DFT results

Compound  Space group  Case  experimental value  Functional  Remark  Result
CuAu-ordered In₀.₅Ga₀.₅Sb  -  biaxial ε_∥ = +0.5%, (001) plane  -  PBE+D3(BJ)  -  strain energy E_s 0.290 meV per atom; mean in-plane normal stress in the tension-positive convention 0.314 GPa
Fe₃Ni₅Zn₂  P4/mmm, tetragonal  +2.25% shear deformation between [100] and [001]  -  MACE-MPA-0 (machine-learned potential)  -  strain energy E_s 2.021 meV per atom; σ_shear 2.442 GPa
ordered TiGe₀.₂₅Si₁.₇₅  C2, monoclinic  -2.4% uniaxial strain parallel to [010]  -  PET-MAD-S 1.6 (machine-learned potential)  -  strain energy E_s 6.755 meV per atom; uniaxial stress σ (positive in tension) -6.594 GPa
Si5C3  R3m  at 3 GPa  -  r2SCAN+D3(BJ)  -  calculated electronic band gap 0.00 eV
Ag3Cu3SnGe  Pmm2  -  -  DFT-PBE  -  V/N 16.4 A^3/atom
SrAl₄  I4/mmm, tetragonal  -  -  PET-MAD-S 1.6 (machine-learned potential)  -  lowest zone-centre optic mode frequency (negative when imaginary) 92.08 cm⁻¹
WO₃  P4/nmm, tetragonal  -  WO3 (P21/c): smallest direct gap 3.5 eV (direct optical gap, photoelectrochemical)  optB88-vdW  -  calculated lowest direct band-gap energy E_dir 0.572 eV
HgCdC₂O₆  R-3, rhombohedral  biaxial ε_∥ = +3%, (0001) plane  -  DFT-PBE  -  V/N 12.7 A^3/atom
Cd₂AsCl  P3m1, trigonal  biaxial ε_∥ = +2.4%, (0001) plane  -  PET-OMAD-S+D3(BJ) (machine-learned potential)  doubtful: it relaxed to a cell whose proportions differ from the given one's by over 8%  V/N 24.6 A^3/atom
CoNi2Cu3  Pmmm  -1% uniaxial strain along [010]  -  DFT-PBE  -  V/N 11.4 A^3/atom
LuTiSeO₆  P312, trigonal  at a pressure of 8 GPa  -  DFT-PBE  -  lattice constant a 5.026 angstrom; cell length c 4.605 angstrom; theoretical density 6.558 g/cm^3; mean NN distance 1.940 angstrom; shortest bond length from Ti to its first coordination sphere 1.951 angstrom; longest Ti bond length in the first coordination shell 1.951 angstrom
SrCd₃O₄  Pm-3m, cubic  -  -  r2SCAN+rVV10  -  calculated lowest direct band-gap energy E_dir 0.724 eV